Relaxed structures from a DFT study of Ni(Me-amd)2 adsorbed on Ni/Si-terminated NiSi(010) (axes b < a < c)

They can include metastable forms and reference structures, such as a clean host or a free molecule. Learned potentials proposed many of the starting structures, and made any amorphous part.

A slab (C8H18N4Ni61Si60), relaxed in rev-vdW-DF2 with the first 48 atoms held:
151
Lattice="15.2252 0 0 -4.7476 11.3801 0 0 0 25" pbc="T T F"
Ni 6.304 1.151 6
Ni 13.917 1.151 6
Ni 0.941 2.584 6
Ni 8.554 2.584 6
Si 3.21 2.788 6
Si 10.822 2.788 6
Si -1.292 3.429 6
Si 6.32 3.429 6
Ni 2.184 4.944 6
Ni 9.797 4.944 6
Ni 4.434 6.378 6
Ni 12.046 6.378 6
Si -0.91 6.582 6
Si 6.702 6.582 6
Si 2.2 7.222 6
Si 9.813 7.222 6
Ni -1.936 8.738 6
Ni 5.677 8.738 6
Ni 0.314 10.171 6
Ni 7.926 10.171 6
Si 2.582 10.375 6
Si 10.195 10.375 6
Si -1.92 11.015 6
Si 5.693 11.015 6
Si 4.785 0.365 7.682
Si 12.397 0.365 7.682
Si 0.283 1.005 7.682
Si 7.895 1.005 7.682
Ni 2.552 1.209 7.682
Ni 10.164 1.209 7.682
Ni 4.801 2.643 7.682
Ni 12.414 2.643 7.682
Si 0.665 4.158 7.682
Si 8.277 4.158 7.682
Si 3.775 4.798 7.682
Si 11.388 4.798 7.682
Ni -1.569 5.003 7.682
Ni 6.044 5.003 7.682
Ni 0.681 6.436 7.682
Ni 8.294 6.436 7.682
Si 4.157 7.952 7.682
Si 11.77 7.952 7.682
Si -0.345 8.592 7.682
Si 7.268 8.592 7.682
Ni 1.924 8.796 7.682
Ni 9.537 8.796 7.682
Ni -3.439 10.229 7.682
Ni 4.174 10.229 7.682
Si 10.666 2.911 9.197
Si -1.158 3.317 9.201
Si -1.026 6.703 9.206
Si 2.312 7.1 9.218
Si 2.449 10.487 9.194
Si 5.831 10.876 9.179
Ni 13.98 1.061 9.386
Ni 6.226 1.206 9.366
Ni 1.001 2.518 9.364
Ni 8.418 2.635 9.42
Si 3.28 2.716 9.427
Ni 2.237 4.837 9.422
Ni 9.694 4.998 9.394
Ni 4.487 6.29 9.389
Ni 11.954 6.433 9.36
Si 6.763 6.477 9.441
Si 9.728 7.275 9.43
Ni 5.737 8.626 9.365
Ni -2.016 8.794 9.391
Ni 8 10.086 9.388
Ni 0.214 10.234 9.422
Si 10.275 10.308 9.442
Si -1.997 11.075 9.441
Si 6.216 3.492 9.452
Ni 10.151 1.162 10.576
Ni 12.384 2.668 10.607
Ni -1.557 4.996 10.625
Ni 4.157 10.23 10.596
Ni 0.651 6.437 10.664
Ni 1.939 8.778 10.67
Si 12.29 0.416 10.888
Si 11.435 4.744 10.9
Si 4.089 7.979 10.916
Si -0.3 8.521 10.939
Si 7.877 0.893 10.995
Si 0.557 4.14 10.992
Si 5.117 0.389 11.249
Si 0.275 1.179 11.23
Ni 2.547 1.185 11.195
Si 8.32 4.105 11.249
Si 3.742 4.871 11.241
Si 11.834 7.933 11.192
Si 7.239 8.662 11.187
Ni 9.551 8.731 11.244
Ni 4.732 2.72 11.251
Ni 6.067 4.921 11.323
Ni 8.225 6.429 11.262
Ni -3.492 10.259 11.289
Ni 13.535 1.437 12.49
Ni 8.95 2.214 12.495
Ni 1.841 5.212 12.526
Ni 12.348 6.061 12.543
Ni 5.317 9.039 12.537
Si 10.231 0.005 12.592
Si 11.212 2.628 12.611
Si -1.563 3.802 12.6
Ni 10.035 4.658 12.6
Si -0.57 6.445 12.635
Ni 4.107 6.591 12.645
Si 6.315 6.886 12.62
Si 1.967 7.529 12.647
Ni -1.731 8.485 12.618
Ni 0.615 9.856 12.566
Si 2.997 10.051 12.577
Ni 7.607 10.386 12.594
Si 9.823 10.666 12.58
Si 2.796 3.028 12.686
Si 10.112 6.895 12.668
Si -1.647 10.724 12.679
Si 6.661 3.004 12.771
Ni 0.549 2.82 12.854
Ni 6.709 0.731 12.963
Ni 4.242 1.172 13.19
H 7.69 5.219 14.237
N 3.213 2.565 14.435
N 6.903 3.311 14.558
H 4.611 4.134 14.606
N 0.942 2.069 14.657
N 6.588 1.045 14.889
H 14.123 1.761 15.01
C 2.147 1.987 15.144
C 7.35 4.6 15.078
C 3.89 3.607 15.241
H 1.434 10.399 15.195
C 6.812 2.244 15.399
H -0.085 0.376 15.453
C -0.14 1.479 15.453
H 3.145 4.34 15.599
H 6.543 5.147 15.598
H 8.206 4.484 15.759
C 1.732 11.273 15.785
H 4.421 3.173 16.101
H 2.698 11.048 16.27
C 2.471 1.315 16.45
H 2.016 0.314 16.484
H -0.107 1.836 16.495
H 5.715 0.038 16.569
H 3.555 1.203 16.565
C 7.026 2.462 16.872
H 8.103 2.401 17.107
H 6.674 3.449 17.195
H 2.077 1.883 17.308
H 6.519 1.697 17.468

A slab (C8H18N4Ni61Si60), relaxed in rev-vdW-DF2 with the first 48 atoms held:
151
Lattice="15.2252 0 0 -4.7476 11.3801 0 0 0 25" pbc="T T F"
Ni 6.304 1.151 6
Ni 13.917 1.151 6
Ni 0.941 2.584 6
Ni 8.554 2.584 6
Si 3.21 2.788 6
Si 10.822 2.788 6
Si -1.292 3.429 6
Si 6.32 3.429 6
Ni 2.184 4.944 6
Ni 9.797 4.944 6
Ni 4.434 6.378 6
Ni 12.046 6.378 6
Si -0.91 6.582 6
Si 6.702 6.582 6
Si 2.2 7.222 6
Si 9.813 7.222 6
Ni -1.936 8.738 6
Ni 5.677 8.738 6
Ni 0.314 10.171 6
Ni 7.926 10.171 6
Si 2.582 10.375 6
Si 10.195 10.375 6
Si -1.92 11.015 6
Si 5.693 11.015 6
Si 4.785 0.365 7.682
Si 12.397 0.365 7.682
Si 0.283 1.005 7.682
Si 7.895 1.005 7.682
Ni 2.552 1.209 7.682
Ni 10.164 1.209 7.682
Ni 4.801 2.643 7.682
Ni 12.414 2.643 7.682
Si 0.665 4.158 7.682
Si 8.277 4.158 7.682
Si 3.775 4.798 7.682
Si 11.388 4.798 7.682
Ni -1.569 5.003 7.682
Ni 6.044 5.003 7.682
Ni 0.681 6.436 7.682
Ni 8.294 6.436 7.682
Si 4.157 7.952 7.682
Si 11.77 7.952 7.682
Si -0.345 8.592 7.682
Si 7.268 8.592 7.682
Ni 1.924 8.796 7.682
Ni 9.537 8.796 7.682
Ni -3.439 10.229 7.682
Ni 4.174 10.229 7.682
Si 10.693 2.905 9.193
Si -1.163 3.268 9.207
Si -1.022 6.697 9.199
Si 2.325 7.097 9.195
Si 2.414 10.517 9.172
Si 5.841 10.882 9.187
Ni 13.974 1.002 9.438
Ni 6.193 1.236 9.391
Ni 0.998 2.478 9.42
Si 3.27 2.695 9.444
Ni 8.443 2.659 9.378
Ni 2.249 4.844 9.377
Ni 9.71 4.991 9.403
Ni 4.508 6.297 9.403
Ni 11.97 6.404 9.361
Si 6.784 6.518 9.449
Si 9.753 7.257 9.392
Ni 5.753 8.636 9.412
Ni -2.008 8.786 9.361
Ni 7.989 10.083 9.397
Ni 0.19 10.227 9.376
Si 10.268 10.281 9.43
Si -2.027 11.074 9.443
Si 6.224 3.535 9.48
Ni 10.168 1.187 10.585
Ni 12.383 2.587 10.623
Ni -1.537 4.972 10.607
Ni 0.669 6.455 10.646
Ni 1.915 8.788 10.61
Ni 4.12 10.276 10.557
Si 7.919 0.96 10.895
Si 0.596 4.204 10.913
Si 11.47 4.672 10.893
Si 4.046 8.014 10.868
Si -0.317 8.517 10.927
Si 12.266 0.283 11.045
Ni 9.666 8.716 11.13
Si 4.837 0.339 11.208
Si 8.329 4.176 11.214
Si 3.773 4.886 11.217
Si -3.299 7.92 11.177
Ni -3.481 10.218 11.245
Si 0.195 0.928 11.284
Ni 2.53 1.119 11.293
Ni 4.736 2.654 11.265
Ni 8.239 6.504 11.276
Si 7.33 8.825 11.305
Ni 6.089 5.011 11.366
Ni 5.215 9.086 12.441
Ni 13.519 1.386 12.549
Ni 8.86 2.274 12.514
Ni 1.855 5.229 12.529
Ni 12.396 6.012 12.51
Si 10.209 6.841 12.549
Ni 0.618 9.841 12.542
Si 10.049 0.049 12.564
Ni 6.527 0.865 12.608
Si 11.2 2.572 12.624
Ni 0.631 2.739 12.553
Si 2.841 3.06 12.624
Si -1.502 3.731 12.573
Ni 10.063 4.612 12.593
Si -0.52 6.378 12.646
Ni 4.142 6.635 12.598
Si 2 7.578 12.609
Si 2.921 10.182 12.573
Si 6.615 3.104 12.685
Si 6.378 7.064 12.732
Ni -1.677 8.407 12.668
Si -1.611 10.644 12.675
Si 9.714 10.496 12.911
Ni 7.374 10.408 13.011
Ni 8.86 8.327 13.455
N 7.137 7.361 14.437
H 0.092 1.302 14.514
H 7.924 5.419 14.547
N 10.586 10.594 14.519
H 1.699 0.612 14.854
N 10.129 8.364 14.949
N 6.955 9.658 14.856
C 0.616 0.484 15.035
C 7.28 6.073 15.156
C 6.675 8.437 15.22
C 10.808 9.463 15.234
H 6.314 5.556 15.289
H 9.822 6.337 15.388
H 11.888 0.27 15.459
H 11.49 6.854 15.619
H 5.499 10.997 15.645
C 10.438 7.169 15.737
C 6.572 10.757 15.749
H 0.407 0.588 16.111
H 7.75 6.217 16.138
H 5.35 7.171 16.349
H -2.759 8.58 16.264
C -3.397 9.471 16.342
H -2.751 10.352 16.298
C 5.862 8.135 16.45
H 5.103 8.912 16.606
H 10.236 7.33 16.811
H 6.79 10.522 16.803
H -3.881 9.441 17.332
H 6.489 8.091 17.356

A slab (C8H18N4Ni61Si60), relaxed in rev-vdW-DF2 with the first 48 atoms held:
151
Lattice="15.2252 0 0 -4.7476 11.3801 0 0 0 25" pbc="T T F"
Ni 6.304 1.151 6
Ni 13.917 1.151 6
Ni 0.941 2.584 6
Ni 8.554 2.584 6
Si 3.21 2.788 6
Si 10.822 2.788 6
Si -1.292 3.429 6
Si 6.32 3.429 6
Ni 2.184 4.944 6
Ni 9.797 4.944 6
Ni 4.434 6.378 6
Ni 12.046 6.378 6
Si -0.91 6.582 6
Si 6.702 6.582 6
Si 2.2 7.222 6
Si 9.813 7.222 6
Ni -1.936 8.738 6
Ni 5.677 8.738 6
Ni 0.314 10.171 6
Ni 7.926 10.171 6
Si 2.582 10.375 6
Si 10.195 10.375 6
Si -1.92 11.015 6
Si 5.693 11.015 6
Si 4.785 0.365 7.682
Si 12.397 0.365 7.682
Si 0.283 1.005 7.682
Si 7.895 1.005 7.682
Ni 2.552 1.209 7.682
Ni 10.164 1.209 7.682
Ni 4.801 2.643 7.682
Ni 12.414 2.643 7.682
Si 0.665 4.158 7.682
Si 8.277 4.158 7.682
Si 3.775 4.798 7.682
Si 11.388 4.798 7.682
Ni -1.569 5.003 7.682
Ni 6.044 5.003 7.682
Ni 0.681 6.436 7.682
Ni 8.294 6.436 7.682
Si 4.157 7.952 7.682
Si 11.77 7.952 7.682
Si -0.345 8.592 7.682
Si 7.268 8.592 7.682
Ni 1.924 8.796 7.682
Ni 9.537 8.796 7.682
Ni -3.439 10.229 7.682
Ni 4.174 10.229 7.682
Si 10.701 2.901 9.202
Si -1.17 3.287 9.216
Si -1.021 6.693 9.208
Si 2.318 7.103 9.203
Si 2.43 10.508 9.184
Si 5.833 10.895 9.197
Ni 13.976 1.02 9.43
Ni 6.204 1.226 9.391
Ni 0.998 2.492 9.408
Ni 8.452 2.648 9.376
Si 3.27 2.698 9.44
Ni 2.246 4.848 9.376
Ni 9.715 4.99 9.391
Ni 4.499 6.298 9.401
Ni 11.967 6.412 9.366
Si 6.768 6.512 9.431
Si 9.747 7.267 9.414
Ni 5.742 8.643 9.397
Ni -2.012 8.784 9.37
Ni 7.988 10.091 9.385
Ni 0.201 10.222 9.369
Si 10.263 10.282 9.436
Si -2.017 11.07 9.438
Si 6.232 3.523 9.473
Ni 10.176 1.191 10.621
Ni 12.389 2.608 10.648
Ni -1.545 4.979 10.64
Ni 1.92 8.789 10.627
Ni 4.132 10.271 10.587
Ni 0.668 6.455 10.662
Si 7.93 0.954 10.909
Si 0.597 4.204 10.918
Si 11.452 4.694 10.906
Si 4.053 8.011 10.883
Si -0.314 8.525 10.931
Si 12.292 0.311 11.012
Si 4.851 0.332 11.201
Si 0.227 0.962 11.249
Si 8.342 4.166 11.204
Si 3.774 4.879 11.208
Ni 8.241 6.482 11.225
Si 11.879 7.924 11.175
Si 7.288 8.748 11.24
Ni 9.612 8.734 11.174
Ni 2.55 1.127 11.277
Ni 4.743 2.649 11.257
Ni -3.486 10.223 11.253
Ni 6.087 4.991 11.356
Ni 13.564 1.371 12.534
Ni 8.859 2.28 12.529
Ni 1.87 5.22 12.53
Ni 12.347 6.051 12.518
Ni 5.251 9.061 12.462
Si 10.137 0.014 12.592
Ni 6.531 0.857 12.616
Si 11.182 2.63 12.629
Ni 0.646 2.745 12.565
Si 2.861 3.058 12.633
Si -1.497 3.718 12.587
Ni 10.035 4.67 12.604
Si -0.559 6.388 12.637
Ni 4.149 6.619 12.6
Si 10.148 6.917 12.617
Si 2.002 7.566 12.613
Ni -1.704 8.425 12.646
Ni 0.624 9.841 12.553
Si 2.937 10.182 12.595
Si 6.617 3.094 12.673
Si 6.395 6.995 12.72
Si -1.602 10.657 12.672
Ni 7.491 10.361 12.875
Si 9.852 10.569 12.931
Ni 9 8.522 13.656
N 7.172 7.161 14.414
H 0.18 1.44 14.528
H 7.953 5.221 14.492
N 10.708 10.73 14.559
H 1.808 0.779 14.834
N 7.346 9.44 14.804
C 0.732 0.635 15.044
C 7.304 5.867 15.108
N 10.301 8.511 15.081
H 6.337 5.349 15.235
C 6.907 8.27 15.212
H 12.603 0.016 15.346
C 10.978 9.62 15.302
H 9.908 6.53 15.627
H 11.629 6.929 15.634
C 7.231 10.577 15.724
H 6.191 10.945 15.77
C 10.623 7.322 15.869
H 0.552 0.75 16.124
H 7.778 5.994 16.091
H -2.46 10.481 16.161
H -2.631 8.734 16.405
C -3.181 9.682 16.364
H 5.628 7.152 16.532
C 6.183 8.096 16.516
H 5.474 8.923 16.661
H 7.565 10.311 16.741
H 10.566 7.526 16.953
H 6.877 8.104 17.373
H -3.619 9.857 17.361

A slab (C8H18N4Ni61Si60), relaxed in rev-vdW-DF2 with the first 48 atoms held:
151
Lattice="15.2252 0 0 -4.7476 11.3801 0 0 0 25" pbc="T T F"
Ni 6.304 1.151 6
Ni 13.917 1.151 6
Ni 0.941 2.584 6
Ni 8.554 2.584 6
Si 3.21 2.788 6
Si 10.822 2.788 6
Si -1.292 3.429 6
Si 6.32 3.429 6
Ni 2.184 4.944 6
Ni 9.797 4.944 6
Ni 4.434 6.378 6
Ni 12.046 6.378 6
Si -0.91 6.582 6
Si 6.702 6.582 6
Si 2.2 7.222 6
Si 9.813 7.222 6
Ni -1.936 8.738 6
Ni 5.677 8.738 6
Ni 0.314 10.171 6
Ni 7.926 10.171 6
Si 2.582 10.375 6
Si 10.195 10.375 6
Si -1.92 11.015 6
Si 5.693 11.015 6
Si 4.785 0.365 7.682
Si 12.397 0.365 7.682
Si 0.283 1.005 7.682
Si 7.895 1.005 7.682
Ni 2.552 1.209 7.682
Ni 10.164 1.209 7.682
Ni 4.801 2.643 7.682
Ni 12.414 2.643 7.682
Si 0.665 4.158 7.682
Si 8.277 4.158 7.682
Si 3.775 4.798 7.682
Si 11.388 4.798 7.682
Ni -1.569 5.003 7.682
Ni 6.044 5.003 7.682
Ni 0.681 6.436 7.682
Ni 8.294 6.436 7.682
Si 4.157 7.952 7.682
Si 11.77 7.952 7.682
Si -0.345 8.592 7.682
Si 7.268 8.592 7.682
Ni 1.924 8.796 7.682
Ni 9.537 8.796 7.682
Ni -3.439 10.229 7.682
Ni 4.174 10.229 7.682
Si 10.657 2.925 9.176
Si -1.156 3.289 9.181
Si -1.039 6.699 9.187
Si 2.336 7.068 9.193
Si 2.455 10.498 9.203
Si 5.826 10.89 9.196
Ni 13.996 1.04 9.412
Ni 6.203 1.194 9.407
Ni 0.984 2.518 9.363
Ni 8.432 2.636 9.376
Si 3.275 2.725 9.388
Si 6.218 3.478 9.438
Ni 2.243 4.812 9.42
Ni 9.687 5.027 9.387
Ni 4.503 6.282 9.391
Si 6.775 6.495 9.441
Ni 11.929 6.453 9.377
Ni 5.747 8.637 9.376
Ni -2.026 8.775 9.417
Ni 8.015 10.09 9.406
Ni 0.22 10.203 9.387
Si -1.991 11.026 9.399
Si 9.719 7.33 9.483
Si 10.308 10.304 9.491
Ni 10.158 1.199 10.622
Ni 12.359 2.679 10.576
Ni -1.574 4.983 10.566
Ni 0.661 6.377 10.615
Ni 1.97 8.756 10.59
Ni 4.167 10.241 10.632
Si 12.293 0.418 10.878
Si 7.926 0.924 10.921
Si 11.403 4.746 10.893
Si 4.097 7.984 10.917
Si -0.255 8.467 10.886
Ni 2.597 1.203 11.01
Si 0.521 4.081 11.038
Si 4.74 0.278 11.247
Si 8.334 4.134 11.21
Si 3.749 4.845 11.23
Si 11.821 7.987 11.217
Si 7.266 8.668 11.211
Si 0.324 1.171 11.277
Ni 4.72 2.625 11.252
Ni 6.043 4.923 11.272
Ni 8.232 6.448 11.272
Ni 9.587 8.802 11.379
Ni -3.454 10.321 11.358
Ni 13.462 1.47 12.463
Ni 8.831 2.26 12.534
Si 13.526 3.82 12.52
Ni 1.827 5.204 12.528
Ni 12.351 6.057 12.501
Ni 5.355 9.015 12.527
Ni 0.681 9.774 12.489
Ni 6.477 0.828 12.582
Si 11.145 2.576 12.588
Si 2.69 3.009 12.55
Ni 10.023 4.651 12.618
Si -0.527 6.322 12.604
Ni 4.134 6.573 12.621
Si 2.011 7.559 12.585
Ni -1.655 8.352 12.575
Si 2.968 10.201 12.619
Ni 7.634 10.41 12.596
Si 5.494 11.356 12.612
Si 6.588 3.06 12.65
Si 6.353 6.852 12.656
Si 10.113 6.891 12.683
Si 9.88 10.809 12.777
Ni 0.37 2.775 12.979
Si -1.395 10.467 13.259
Ni 2.189 0.993 13.398
H 11.372 9.121 14.486
N 10.469 11.008 14.497
N -0.151 1.964 14.784
H -0.593 8.37 14.98
N -1.056 10.399 15.075
N 2.87 1.155 15.197
H -0.152 4.014 15.234
C 10.807 9.754 15.188
C -0.272 0.744 15.264
H 2.195 3.134 15.345
H 9.915 9.19 15.51
C -0.531 3.077 15.664
H 13.596 3.169 15.737
C -0.516 9.195 15.704
C 3.517 0.159 15.777
C 2.83 2.437 15.9
H 3.836 2.889 15.976
H 0.549 9.301 15.97
H -3.77 9.945 16.056
H -1.094 8.915 16.599
C 14.493 0.525 16.685
H -0.114 2.971 16.678
H 13.63 1.17 16.902
H 2.421 2.339 16.921
H 9.444 10.868 16.857
C 4.09 0.305 17.16
H 4.802 1.145 17.177
H 0.057 0.781 17.412
H -0.132 10.786 17.49
H 3.303 0.538 17.893
